Calculated properties

[B2GP-PLYP-D3(BJ)//ωB97X-D3(BJ)] gaseous Co(CO)2, name: dicarbonylcobalt (remark: spin-contaminated): first vertical ionization energy = 7.90 eV